crystal & theory & remark & thermodynamic energy threshold E_thr at 0 K [eV] \\
\hline
electron-impact dissociative attachment of ReS2 gas forming ReS and S⁻ & PBE0-D3(BJ)//ωB97X-D3(BJ) & not checked against measurements; a ground state's spin is unsure & 2.96 \\
gas-phase ion-pair formation e⁻ + SnH3(OSiMe3) → SnH2(OSiMe3)⁺ (rearranged) + H⁻ + e⁻ & r²SCAN-D4//ωB97X-D3(BJ) & not checked against measurements & 8.85 \\
the gas-phase dissociative ionization e⁻ + TiH2F → TiH2⁺ (rearranged) + F + 2 e⁻ & PBE0-D3(BJ)//ωB97X-D3(BJ) & not checked against measurements & 13.02 \\
gas-phase dissociative electron attachment e⁻ + GeMeCl → GeCl + CH3⁻ & ωB97M-V//ωB97X-D3(BJ) & not checked against measurements & 2.66 \\